DFT results

At the DFT (r2SCAN) level, LiLa2AuO2Te2 in P-4m2, No. 115 (with the lattice vectors of LiLa2AuO2Se2) (remark: without LO-TO splitting) shows an ω_max(Γ) of 438 cm-1.
At the hybrid DFT (HSE06) level, Na2CdGeS4 in I-4, No. 82 (remark: doubtful) shows a hole conductivity effective mass (directional harmonic mean) of 1.312 m_e.
According to hybrid DFT (HSE06), CsRb3Se2 in P-4m2, No. 115 has a cell volume per atom of 45.5 Å3/atom.
According to DFT (r2SCAN), Mg2CdZnSe4 in Amm2, No. 38 has a minimum optical phonon frequency ω_min at the Γ point (imaginary modes negative) of 39.90 cm-1, a one-third of the trace of the high-frequency dielectric tensor of 5.222 and a long-wavelength refractive index n_∞ averaged over polarisation directions of 2.285.
At the hybrid DFT (HSE06) level, In2SeBr6 in I4/m shows a cell volume per atom of 32.6 Å3/atom.
At the DFT (r2SCAN) level, In2GeO in R-3m (remark: without LO-TO splitting) shows an ω_max(Γ) of 579 cm-1.
According to DFT (PBEsol), MgPt5As in P4/mmm, No. 123 has an E_f of -0.47 eV per atom.
At the DFT (PBEsol) level, YScInN3 in I4mm shows a bulk modulus of 178 GPa.
According to r2SCAN+D3(BJ), SrTiF5 in C2/c, No. 15 (under 6 GPa) has a cell volume per atom of 12.3 Å3/atom.
At the DFT (LDA) level, MgScZr2C in P4/mmm shows a calculated energy band gap of 0.00 eV.
According to hybrid DFT (HSE06), Tl2Na2TiTe4 in C222, No. 21 has a cell volume per atom of 43.2 Å3/atom.
According to RPA@r2SCAN, RuAl in P4/mmm, No. 123 has an E_f of -0.63 eV per atom. In experiments on RuAl (Pm-3m), the formation enthalpy is -120 kJ/mol.
According to LDA+SOC, PrRuSi in P4/nmm, No. 129 has a near-Fermi-level density of states (DOS, window half-width ≈ 0.2 eV) of 0.757 states/eV per atom.
According to DFT (PBEsol), Li2NbPO6 in R-3, No. 148 has a Debye temperature from elastic wave velocities of 890.5 K.
At the GFN1-xTB (tight binding) level, TiGe3C4 in R3m, No. 160 shows a hole conductivity effective mass (directional harmonic mean) of 0.767 m_e, a Voigt–Reuss–Hill shear modulus of 80.72 GPa, a VRH-averaged elastic modulus E of 206.9 GPa, a c11 of 297.8 GPa and a c12 of 103.6 GPa.
According to DFT (PBEsol), LaBN2 in R-3m, No. 166 ((10-10) biaxial strain, ε = -1.5%) has a strain-induced change in total energy of 4.562 meV/atom and an average in-plane stress (σ_xx + σ_yy)/2 (tensile > 0) of -2.948 GPa.